Calculated properties

At the PBE level, orthorhombic zinc silicon nitride (uniaxial [100] strain of +0.5%) shows a hole mass (harmonic mean over directions) of 1.175 m_e, an energy relative to the unstrained cell of 0.178 meV/atom and a uniaxial stress, positive in tension of 1.508 GPa.

At the PBEsol level, Cs2LiVS4 in Fddd (+1.2% uniaxial strain along [010]) shows a hole mass (harmonic mean over directions) of 2.105 m_e, an energy relative to the unstrained cell of 0.174 meV/atom and a uniaxial stress, positive in tension of 0.195 GPa.

According to PBEsol, PbGe2Te2Se in P1 (remark: doubtful) has a hole mass (harmonic mean over directions) of 0.204 m_e.

At the LDA level, Rb2SnF6 in P-3 (+5.4% shear strain between [0001] and [1-100]) (remark: doubtful) shows a hole mass (harmonic mean over directions) of 6.021 m_e.

At the r2SCAN level, ordered Ba0.5Sr0.5ZrO3 in Cmcm (remark: doubtful) shows a hole mass (harmonic mean over directions) of 2.077 m_e.

According to optB88-vdW, MgIn2HfO6 in P-3m1 (uniaxial [11-20] strain of +0.75%) (remark: doubtful) has a hole mass (harmonic mean over directions) of 1.630 m_e.

At the PBEsol level, BaFe2TiO6 in R3 (uniaxial [0001] strain of +1%) shows a hole mass (harmonic mean over directions) of 1.625 m_e, a largest spin moment on one atom of 3.621 μB, an energy relative to the unstrained cell of 0.551 meV/atom and a uniaxial stress, positive in tension of 1.752 GPa.

At the PBE level, ordered GeS0.25Se1.75 in C2 (under biaxial strain of +1% in the (010) plane) (remark: doubtful) shows a hole mass (harmonic mean over directions) of 0.544 m_e.

According to r2SCAN, SnGe2Si2 in Cm has a hole mass (harmonic mean over directions) of 0.118 m_e.

According to PW91, Li5AgO2S in P4/mmm has a hole mass (harmonic mean over directions) of 1.158 m_e.

At the GLLB-SC level, erniggliite (Tl2As2SnS6) (+2.4% (0001) biaxial strain, out-of-plane dimension fixed) shows a hole mass (harmonic mean over directions) of 0.883 m_e.

According to r2SCAN, Sr2ScNbO6 in P4/mmm (remark: doubtful) has a hole mass (harmonic mean over directions) of 1.465 m_e.

At the r2SCAN level, Sc3Ge2N3O4 in I-4m2 (keeping the Sc3Si2N3O4 lattice) shows a hole mass (harmonic mean over directions) of 1.076 m_e.

According to LDA, YGaN2 in I41/amd has a hole mass (harmonic mean over directions) of 0.546 m_e.

According to LAK, ordered Hf0.25Zr0.25Ti0.5O2 in C2/m (under biaxial strain of -1% in the (100) plane) has a hole mass (harmonic mean over directions) of 2.106 m_e.

At the r2SCAN level, ordered Ge0.125Si0.875C in Cm shows a hole mass (harmonic mean over directions) of 0.704 m_e.

According to revTPSS, corundum-type rhodium(III) oxide (under biaxial strain of +1.5% in the (10-10) plane) has a hole mass (harmonic mean over directions) of 2.796 m_e.

At the PBE level, Sn3SiO8 in Pmmm (+2% biaxial strain in the (010) plane, other dimensions held) shows a hole mass (harmonic mean over directions) of 2.078 m_e and a mean in-plane stress, positive in tension of 9.107 GPa.

According to r2SCAN, InAlSe3 in Cm has a hole mass (harmonic mean over directions) of 0.847 m_e.

According to AM05, SnZrS4 in P-3m1 has a hole mass (harmonic mean over directions) of 0.670 m_e.

According to PW91, Lu3C2I in P-3m1 (remark: doubtful) has a hole mass (harmonic mean over directions) of 0.286 m_e.

At the PW91+U level, TiO2 (titanium dioxide) in P21/c (keeping the ZrO2 lattice) shows a hole mass (harmonic mean over directions) of 1.536 m_e. As measured, unstrained TiO2 (anatase, I41/amd) has a hole mass of 0.8 m_e (298 K).

At the mBJ level, CaPbZr2O6 in Pmm2 shows a hole mass (harmonic mean over directions) of 2.748 m_e.

According to r2SCAN, a sheet of InCl3 (on the lattice of InBr3) (remark: doubtful) has a hole mass (harmonic mean over directions) of 5.787 m_e.